Compound & Symmetry & Case & Functional & Remark & Result & measured \\
\hline
Ti9Mo3Al4 & P4/mmm & - & DFT (r2SCAN) & - & maximum magnetic moment on an individual atom 1.34 μ_B; μ0M 0.00 T; magnitude of the spin polarisation of the Fermi-level density of states 0.00 %; ferromagnetic stabilization energy relative to the lowest competing magnetic order -47 meV per magnetic atom & - \\
HfMn₃N₅Sr & #63 & - & hybrid DFT (HSE06) & - & crystallographic density Dx 6.66 g cm⁻³ & - \\
F₂Ru₃Se₅ & #4 & - & r2SCAN+rVV10 & - & maximum magnetic moment on an individual atom 0.84 μ_B; μ0M 0.00 T; ferromagnetic stabilization energy relative to the lowest competing magnetic order -12 meV per magnetic atom & - \\
Cr3OsO6F2 & Immm & - & r2SCAN+rVV10 & - & formation energy -2.22 eV/atom & - \\
MgN₄Ta₂Ti & #51 & - & DFT (r2SCAN) & - & calculated band gap Eg 0.00 eV & - \\
O₅RuSr₂ & #129 & - & DFT (r2SCAN) & - & total magnetic moment per atom 0.00 μB per atom & - \\
Mg6Ni3Fe2O12 & C2/m & - & r2SCAN+U & - & formation energy -2.26 eV/atom & - \\
Co4Ni3B3 & P63mc & double counting: fixed, bands: r2scan, kelvin: 600 & r2SCAN+DMFT at 600 K with a fixed double counting, paramagnetic & - & PM-state E_gap (DMFT) 0.0 eV; largest persistent on-site moment along one axis in the paramagnetic DMFT solution 0.37 μ_B; largest single-axis instantaneous local moment from dynamical mean-field theory 1.45 μ_B & - \\
CoGaO₅Sr₂ & #1 & - & r2SCAN+U & - & maximum magnetic moment on an individual atom 2.82 μ_B & - \\
CuGe₃ & #51 & - & DFT (r2SCAN) & - & formation energy 0.06 eV/atom & - \\
Sr3HfO5 & Fm-3m & - & DFT (r2SCAN) & - & calculated band gap Eg 2.27 eV & - \\
Ba₅C₂CuO₂ & #6 & - & DFT (r2SCAN) & the magnetic order is undecided & maximum magnetic moment on an individual atom 0.04 μ_B; μ0M 0.02 T; magnitude of the spin polarisation of the Fermi-level density of states 14 % & - \\
Cl₆ISb & #12 & - & optB86b-vdW & - & total magnetic moment per atom 0.00 μB per atom & - \\
Cd₃Cs₂Te₄ & #72 & - & hybrid DFT (HSE06) & - & calculated direct gap Eg^dir 2.49 eV; calculated Eg^SOC 2.24 eV & band gap 2.45 eV (single crystal, direct, undoped), band gap 2.45 eV (direct) \\
HfMg₂Rh₃ & #164 & - & DFT (r2SCAN) & - & crystallographic density Dx 9.59 g cm⁻³; decomposition energy (negative if stable) 5 meV atom⁻¹; cohesive energy 5.17 eV/atom; density of states at the Fermi level 0.28 per eV per atom & - \\
CoMnSn₂Th(110) & #129 & - & DFT (r2SCAN) & - & electron work function 4.09 eV & - \\
Heusler AlCo₂Zr & - & - & DFT (r2SCAN) & - & crystallographic density Dx 6.98 g cm⁻³; decomposition energy (negative if stable) -86 meV atom⁻¹; cohesive energy 5.20 eV/atom; density of states at the Fermi level 0.24 per eV per atom & - \\
IrO₇Ru₂ & #14 & - & r2SCAN+rVV10 & - & crystallographic density Dx 7.67 g cm⁻³; decomposition energy (negative if stable) 27 meV atom⁻¹; cohesive energy 5.12 eV/atom; density of states at the Fermi level 0.47 per eV per atom & - \\
Au₂Hf₂O₅ & #12 & - & DFT (r2SCAN) & - & mean atomic volume 14.1 A^3/atom & - \\
CuLiO₂ & #166 & - & r2SCAN+U & - & mean atomic volume 8.5 A^3/atom & - \\
Cu3Te4Cl4 & Cmce & - & optB86b-vdW & - & formation energy -0.39 eV/atom & - \\
HfMnN₂ & #186 & - & r2SCAN, by a search for non-collinear orders & - & total magnetic moment allowing for noncollinear order 0.00 μB per formula unit & - \\
CdGaAlS4 & I-4 & gap: G0W0, wavelength: 589, thickness: 500 & G₀W₀@r2SCAN & - & calculated G0W0 band gap to which the spectrum is shifted 4.06 eV & - \\
Bi₂SnTe₆ & #13 & spin-unpolarized & r2SCAN+rVV10 & - & mean atomic volume 35.0 A^3/atom & - \\